First-principles data

r²SCAN predicts that cubic PtZrSi (space group F4̄3m, No. 216) has a computed least direct gap of 2.16 eV.

GGA-PBEsol predicts that Ag3In8Ga (space group C2) has a net magnetic moment of 0.00 μB/atom.

r²SCAN predicts that monoclinic lithium metagallate (LiGaO₂) (space group Cm, No. 8) has a holes' distance to the next band at their edge of 0.79 eV, a holes' least distance to the next band, among the states near their edge of 0.67 eV and a distance from the holes' edge to the other spin's of 0.00 eV.

r²SCAN predicts that monoclinic Al₃CuCo (space group C2/m, No. 12) has a shear modulus of 92 GPa and a Young's modulus of 225 GPa.

r²SCAN predicts that hexagonal Be₃Na₃GeAs₂ (space group P6̄2m, No. 189) has a net magnetic moment of 0.00 μB/atom.

r²SCAN predicts that monoclinic ZrScLaBaO₆ (space group Pc, No. 7) has a shear modulus of 85 GPa and a Young's modulus of 216 GPa.

r²SCAN gives tetragonal ordered Ta₀.₅Nb₂.₅Ga (space group P4̄m2, No. 115) a net magnetic moment of 0.00 μB/atom.

r²SCAN gives hexagonal IrSb (space group P6₃/mmc, No. 194) a spin polarisation of the current, negative for the minority spin of 0.00 %, a lowest plasma frequency of any direction of 6.29 eV, a highest plasma frequency of any direction of 6.83 eV, a resistivity times mean free path of 9.9 10⁻¹⁶ Ω m², a resistivity times mean free path, along the best axis of 9.7 10⁻¹⁶ Ω m² and a resistivity times mean free path, along the worst axis of 10.4 10⁻¹⁶ Ω m².

r²SCAN predicts that orthorhombic Al₂ScN₃ (space group Pmn2₁, No. 31) has an electronic permittivity of 5.40, a lowest optical vibration at Γ of 125 cm⁻¹, a highest vibration at Γ, with the longitudinal shift of 929 cm⁻¹ and a mean frequency of the polar vibrations of 374 cm⁻¹.

a photodiode's simulation (drift-diffusion, with HSE06's gap and AMSET on r²SCAN's bands) gives rhombohedral Pb₂TeI₂ (space group R3̄m, No. 166) (wavelength: 630, thickness: 500, diameter: 5, bias: 0, gap: HSE06, bands: semilocal) a photodiode bandwidth of 10.51 GHz, a quantum efficiency at 630 nm of 100 %, a bandwidth-efficiency product of 10.51 GHz and a saturation current density of 2265.1 A/cm².

PBEsol, with HSE06's band energies gives β-trimagnesium diarsenide (carriers: holes) a hole mobility from full matrix elements, along the best axis of 280 cm²/(V s), a hole mobility in the basal plane, where the crystal is tetragonal, trigonal or hexagonal of 48 cm²/(V s), a hole mobility along c, where the crystal is tetragonal, trigonal or hexagonal of 280 cm²/(V s), a weighted hole mobility, the mobility times the density-of-states mass to the power 3/2 of 46 cm²/(V s), a momentum relaxation time of holes of 23 fs and a size of the Seebeck coefficient with 10¹⁸ holes per cm³, by that model of 360 μV/K.

r²SCAN+U gives tetragonal CuTlO (space group I4/mmm, No. 139) a volume of 18.8 Å³/atom.

r²SCAN predicts that the (001) surface of Nb5TcNi2B6 (space group Amm2) (no spin) has a surface energy of 3.24 J/m2.

r²SCAN+U gives rhombohedral VCrO₃ (space group R3c, No. 161) a volume of 9.9 Å³/atom.

r²SCAN predicts that a (211)-oriented surface of orthorhombic Re₂WHfN₆ (space group Amm2, No. 38) has a surface energy of 2.44 J/m2.

r²SCAN+D4 gives the (112) surface of GeF2 (space group P212121) a surface energy of 0.25 J/m2.

r²SCAN+rVV10 gives orthorhombic NdAsSe (space group Imm2, No. 44) a shear modulus of 49 GPa and a Young's modulus of 121 GPa.

r²SCAN gives orthorhombic Ni₄AgF₁₂ (space group Pnnn, No. 48) a bulk modulus of 79 GPa.

r²SCANh predicts that orthorhombic AlCuSiAs₂S (space group C222₁, No. 20) has a net magnetic moment of 0.00 μB/atom.

r²SCAN, from the optical spectrum gives LiMgGa10O16 (space group C2221) (wavelength: 633, thickness: 10) a plasma energy of the free electrons of 2.61 eV.

r²SCAN predicts that monoclinic ZrRb₂Te₃ (space group P2₁/c, No. 14) has a computed least direct gap of 0.61 eV.

r²SCANh gives monoclinic Ga₃GeSbSiSe₃ (space group P2₁, No. 4) a computed band gap of 1.91 eV.

r²SCAN gives orthorhombic LiC₆ (space group Cmmm, No. 65) a net magnetic moment of 0.00 μB/atom.

r²SCAN gives rhombohedral Al₄PdNaAs₂ (space group R3̄m, No. 166) a formation energy of -0.64 eV/atom.